a C dangling bond (backed by three Si, a C adatom over a second-layer C) near the interface of SiO2 on the polar faces of 4H-SiC, 0.5 Å into the amorphous SiO2 from interface 1, the Si face, (0001), of 4H-SiC against SiO2, total charge 0, reaction: C• + H2 → C-H + H
functional: r2SCAN
remark: one path at one site in one model; the released atom ends up bonded, not free; the same calculation in HSE06 missed its lab check
initial-state energy, EIS, with the lone neutral dangling bond and H₂ in the gas phase as the energy zero: 0.05 eV
ETS relative to neutral DB + H₂(g): 0.61 eV
final-state energy on the reaction path, measured from the unreacted neutral dangling bond and isolated H₂: -2.09 eV
energy of the separated products relative to the separated reactants: 0.09 eV

a Ga dangling bond (backed by three N) near the interface of SiO2 on GaN(1-100), 0.7 Å into the GaN from interface 2, total charge 0, reaction: Ga• + H2 → Ga-H + H
functional: LC-ωPBE
remark: one path at one site in one model; not checked against measurements
initial-state energy, EIS, with the lone neutral dangling bond and H₂ in the gas phase as the energy zero: 0.13 eV
final-state energy on the reaction path, measured from the unreacted neutral dangling bond and isolated H₂: 1.16 eV
energy of the separated products relative to the separated reactants: 1.05 eV